Computed values

r2SCAN meta-GGA predicts that the Fe-Co-Pt compound FeCoPt [P6₃/mmc, no. 194] has an energy of formation of -0.18 eV per atom. PBEsol+U predicts that Li2MnCl4 [I-42m] (spins parallel) has a largest spin moment on one atom of 4.266 μB. MACE-MPA-0 (machine-learned potential) gives Au2Al [P63/mmc] a volume of 17.0 Å³ per atom. r2SCAN meta-GGA gives Cr₂ZrTiN₄ (chromium zirconium titanium nitride) [C2/m, no. 12] (magnetic configuration: parallel) a volume of 9.9 Å³ per atom. GGA-PBEsol gives La2TaNbO8 [P-1] (on the lattice of Lu2TaNbO8) a mean electron mass of 2.12 electron masses. r2SCAN meta-GGA predicts that a two-dimensional structure of SnS₂ (tin sulfide) has an electron affinity of 5.15 eV. PET-OMAD-S (machine-learned potential) gives ZrCoGe (zirconium cobalt germanide) [Pnma, no. 62] (uniaxial strain ε = -1% along [010]) an energy relative to the unstrained cell of 0.592 meV/atom and a uniaxial stress, positive in tension of -1.238 GPa. SevenNet-l3i5 (machine-learned potential) gives the Mn-Ag-Cu compound MnAgCu₂ [R-3m, no. 166] (at a pressure of 15 GPa) a volume of 12.6 Å³ per atom. HSE06 hybrid DFT gives AgAl₂S₄ (silver aluminum sulfide) [P-42m, no. 111] (+1.5% equibiaxial strain in (001)) a density of states within about 0.2 eV of the Fermi level of 0.532 states/eV per atom, an energy relative to the unstrained cell of 2.821 meV/atom and a mean in-plane stress, positive in tension of 1.222 GPa. PET-OMat-S (machine-learned potential) gives Sr₂RuFeO₆ (strontium ruthenium iron oxide) [C2/m, no. 12] (uniaxial strain ε = -1% along [100]) a volume of 12.3 Å³ per atom. HSE06 hybrid DFT gives NbTaGe (niobium tantalum germanide) [I4/mmm, no. 139] a lowest optical phonon at the zone centre (negative if imaginary) of 95.49 cm⁻¹. mTASK gives CaSbO₃ [C2/m, no. 12] a mean electron mass of 0.40 electron masses. TASK predicts that Pb₄SSe₃ [C2/m, no. 12] (remark: doubtful) has a hole mass (harmonic mean over directions) of 0.167 m_e. SG4 predicts that the V-Ag-Au compound V₆AgAu [Pm-3, no. 200] has a computed band gap of 0.00 eV. GGA-PBEsol gives Al₃Sc₂P₃S₃ [Pmm2, no. 25] (remark: doubtful) a hole mass (harmonic mean over directions) of 0.516 m_e. MACE-MPA-0 (machine-learned potential) gives AuCuSe [Cmcm] a bulk modulus of 47 GPa.